According to DFT-r2SCAN, tetragonal Ta2Nb(100) surface [I4/mmm] (9.8 Å thick film) has a surface formation energy of 2.6 J/m^2.